Simulation summary

crystal	space group	functional	volume [Å^3/atom]
PtCu₂	I4/mmm	r2SCAN	12.7